Simulation summary

formula	case	method	remark	adsorption energy for molecular (undissociated) adsorption, negative if favourable [eV]
wurtzite CoO(0001) with 5.7 bridging OH per nm² (a model of native cobalt oxide)	3-hexyne adsorbed, supercell area of 1.40 nm²	HSE06-D3(BJ)//r2SCAN+rVV10	not checked against measurements	-0.70
amorphous SiO2 with 4.1 OH per nm²	bis(2,4-dimethylpentadienyl)ruthenium adsorbed on a full inhibitor layer of (dimethylamino)trimethylsilane (bound by SiMe3(NMe2) + H* → SiC3H9* + C2H7N; 2.8 per nm²), less one molecule per cell,, 1.45 nm² cell	ωB97M-V//r2SCAN+rVV10	not checked against measurements; one patch of a glass that a learned potential made; the slab has a lower form	-0.85
amorphous Al2O3 with 7.2 OH per 100 Å² of surface	MoO2Cl2 adsorbed on a full inhibitor layer of isopropanol (bound by iPrOH + OH* → C3H7O* + H2O; 3.6 per nm²), less one molecule per cell,, supercell area of 1.11 nm²	optB88-vdW//r2SCAN+rVV10	not checked against measurements; one patch of a glass that a learned potential made; the slab has a lower form	-1.25
bare Mo(110)	tetrakis(dimethylamido)hafnium adsorbed on a full inhibitor layer of ethanol (bound by EtOH → C2H5O* + ½ H2; 5.9 per nm²), less one molecule per cell,, 1.54 nm² cell	rev-vdW-DF2//r2SCAN+rVV10	not checked against measurements; the reference layer relaxed to a lower form	-0.55
amorphous HfO2 with 6.7 OH per 100 Å² of surface	bis(cyclopentadienyl)dimethylhafnium adsorbed, supercell area of 1.19 nm²	optB88-vdW//r2SCAN+rVV10	not checked against measurements; one patch of a glass that a learned potential made	-1.34
amorphous Ta2O5 with 4.7 OH per 100 Å² of surface	(ethylcyclopentadienyl)(pyrrolyl)ruthenium adsorbed, supercell area of 1.27 nm²	rev-vdW-DF2//r2SCAN+rVV10	not checked against measurements; one patch of a glass that a learned potential made; the slab has a lower form	-1.77
bare W(110)	aniline adsorbed, 1.13 nm² cell	rev-vdW-DF2//r2SCAN+rVV10	this method missed its lab check on desorption	-3.20
Si(100)-2×1:H, with a single H on every dimer atom	tricarbonyl(trimethylenemethane)ruthenium adsorbed, supercell area of 1.18 nm²	HSE06-D3(BJ)//r2SCAN+rVV10	not checked against measurements	-0.49